RPBE at r²SCAN's lattice gives N on O's site next to Y on Hf's site in HfZrO4 (Pc) (polar orthorhombic phase, Hf and Zr in alternate (001) planes, charge 0, at a 3-fold site of O, C1 symmetry, local vibrational mode: the only one, an asymmetric O-N-Zr stretch) (remark: its lab check passed, but had no case like this; may lie within the host's longitudinal optical band) a harmonic wavenumber of 806 cm⁻¹. r²SCAN+rVV10 gives the band of the symmetric C-H stretch of CH3 bonded to Si (3 modes per cell) at the reacting site after the step O-H* + SiMe3(NMe2) → O-SiMe3* + HNMe2 on fully OH-passivated Si(111) (one group on each first-layer atom) (1.2 nm² surface cell) (remark: an idealized termination; the product may have lower forms) a mean harmonic wavenumber weighted by IR intensity of 3009 cm⁻¹, a Morse-corrected vibrational frequency of 2882 cm⁻¹ and a harmonic freq. (deuterated, H → D) of 2162 cm⁻¹. r²SCAN+rVV10 gives a loss peak (mostly the N-H stretch of weakly hydrogen-bonded NH bonded to two Si) in the infrared difference spectrum (after less before, reacting groups only, field normal to the surface, 20 cm-1 line width) of the step N-HfCl3* + N2H4 → N-HfCl2(NHNH2)* + HCl (earlier: HfCl4 binds at N-H and loses Cl as HCl) on NH2/NH-terminated β-Si3N4(0001) (6.0 NH2 nm⁻², 6.0 NH nm⁻²) (1.5 nm² surface cell) (remark: such values missed their lab check in r2SCAN+rVV10; the product may have lower forms) a harmonic wavenumber of 3371 cm⁻¹. r²SCAN+rVV10 predicts that the band of the umbrella of CH3 bonded to Si (2 modes per cell) at the reacting site after the step O-H* + SiMe3(OEt) → O-SiMe2(OEt)* + CH4 on amorphous SiO2 with 4.1 OH/nm² (1.5 nm² surface cell) (remark: such values missed their lab check in r2SCAN+rVV10; one small patch, and a learned potential made the glass; the product may have lower forms) has a mean harmonic wavenumber weighted by IR intensity of 1280 cm⁻¹ and a harmonic freq. (deuterated, H → D) of 1023 cm⁻¹. PBEsol at r²SCAN's lattice gives the F_{O}–Si_{Y} pair in bixbyite yttrium oxide (charge 0, C1 symmetry, local vibrational mode: the 3rd highest of 3) (remark: its lab check passed, but had no case like this) a harmonic wavenumber of 671 cm⁻¹. GGA-PBEsol predicts that the band of the rock of CH3 bonded to Ru and Si (mixed with the rock of CH3 bonded to Si; the highest in wavenumber of 3 such; one mode per cell) at the reacting site before the step SiMe3* → SiMe2* + Me* (earlier: SiMe3(NMe2) dissociates at its bond to NMe2) on clean Ru(0001) (1.0 nm² surface cell) (remark: such values missed their lab check in r2SCAN+rVV10) has a harmonic wavenumber of 801 cm⁻¹. rev-vdW-DF2 predicts that the band of the antisymmetric Hf-O stretch of O bonded to two Hf (one mode per cell) at the reacting site after the step HfCl3* → HfCl2* + Cl* (earlier: HfCl4 dissociates at its bond to Cl) on m-HfO2(-111) surface without adsorbates (1.3 nm² surface cell) (remark: such values missed their lab check in r2SCAN+rVV10; the product may have lower forms) has a harmonic wavenumber of 746 cm⁻¹. r²SCAN predicts that the P_{In} defect in ZB indium phosphide (charge +1, Td symmetry, local vibrational mode: the 3rd highest of 4, mostly of atoms other than the defect's P, in a phonon gap) (remark: its lab check passed, but had no case like this; the structure changed as it relaxed; the cell may be too small; less sure, as it changed much with one k-point) has a harmonic wavenumber of 249 cm⁻¹.